Calculated properties

HSE06 run on Y₀.₅Lu₀.₅VO₃ [Pnma, #62], substitutionally disordered alloy finished: calculated energy gap = 2.43 eV
r²SCAN run on layered perovskite Sr₂Nb₂O₇ [Cmc2₁, #36] finished: minimum Nb–O interatomic distance = 1.82 angstrom, minimum Sr–O interatomic distance = 2.47 angstrom
r²SCAN+rVV10 with HSE06 band edges run on MgCd3Te4 [P-43m], Li on Cd's site (remark: further charges may be stable) finished: acceptor ionization energy (0/−1) = 0.15 eV, (0/−1) thermodynamic transition level below the conduction band edge = 1.85 eV
r²SCAN run on (110) MnInCr₄S₈ surface [F4̄3m, #216], a half layer of S termination above Cr, a half layer of S and MnInCr₂S₄ finished: azimuthally averaged tensile surface stress = 0.9 N/m
r²SCAN+rVV10 run on (001) GeAsTe₃ surface [P2₁/m, #11], 2 Te termination above 2 Ge finished: E_vac − EF = 5.13 eV
r²SCAN run on (100) MnP-type IrSi surface, Si termination above 2 Ir finished: azimuthally averaged tensile surface stress = 2.0 N/m
HSE06 run on In₁.₅Sc₀.₅Si₂O₇ [C2/m, #12], substitutionally disordered alloy finished: calculated Eg (with SOC) = 5.12 eV, calculated bowing parameter b of the energy gap = 0.89 eV
r²SCAN run on (100) AlTiNbO₆ surface [P4₂nm, #102], 3 O termination above AlTiNb, from the bulk band edges finished: ionisation energy = 7.87 eV
r²SCAN run on Ca2PO3N [Pnma], (100) surface, ending in O over Ca, from the bulk band edges finished: electron affinity (EA) = -0.61 eV
r²SCAN+rVV10 with HSE06 band edges run on 2H-MoTe2 [P63/mmc], Nb on Mo's site, in the growth that favours it most finished: formation energy ΔEf with the Fermi level at the center of the bandgap = -0.15 eV
r²SCAN run on Zn2SnGeP4 [I-4], (001) surface, ending in half a plane of P over ZnGe, from the bulk band edges finished: electron affinity (EA) = 4.19 eV
r²SCAN run on Na2Cu5Si4O14 [P-1], (122) surface, ending in O (out of SiO) over O, Si, Si (out of SiO) and O finished: displacement of surface oxygen atoms away from the middle of the slab = -1.56 angstrom
r²SCAN+rVV10 with HSE06 band edges run on TiSnO3 [P21/m], In on Sn's site finished: (+1/0) thermodynamic transition level above the valence band edge = 1.18 eV, donor ionization energy (+1/0) = 1.91 eV, acceptor ionization energy (0/−1) = 1.25 eV, (0/−1) thermodynamic transition level below the conduction band edge = 1.83 eV
HSE06 run on (210) La₂HfO₅ surface [Pnma, #62], 3 O termination above 2 O, from the bulk band edges finished: electron affinity (EA) = 1.26 eV
r²SCAN+rVV10 run on (100) ordered Ga₀.₈₇₅Al₀.₁₂₅Sb surface [F4̄3m, #216], a half layer of Ga termination above 4 Sb finished: calculated band gap at the surface = 0.38 eV
HSE06 run on C₁₇H₁₇NO₄Zn [C2, #5], vacant N site (VN) finished: (+1/0) thermodynamic transition level above the valence band edge = 0.74 eV, donor ionization energy (+1/0) = 4.41 eV, acceptor ionization energy (0/−1) = 3.68 eV, (0/−1) thermodynamic transition level below the conduction band edge = 1.47 eV